Simulation summary

[r²SCAN] YZn2Sn (space group P4/mmm): partial DOS of Y 4d states at E_F per eV and Y atom = 0.56, partial DOS of Zn 3d states at E_F per eV and Zn atom = 0.006, partial DOS of Sn 5s states at E_F per eV and Sn atom = 0.012, partial DOS of Sn 5p states at E_F per eV and Sn atom = 0.20
[r²SCAN] YPd2Ge (space group Pnma): EFG V_zz (Ge) = 5.08 ×10²¹ V/m², EFG asymmetry parameter η at the Ge site = 0.73, absolute value of the nuclear quadrupole coupling constant of germanium = 24.1 MHz, max. NQR freq. (Ge) = 3.83 MHz
[r²SCAN] CaAu₉Bi₂ (space group P6₃/mmc): spectral position of the reflectivity minimum = 420 nm, reflectivity at the bottom of the spectral dip = 51 %
[HSE] saltonseaite (K₃NaMnCl₆) (space group R3̄c): maximum magnitude of the atomic-sphere moment μ(Mn) = 4.50 Bohr magnetons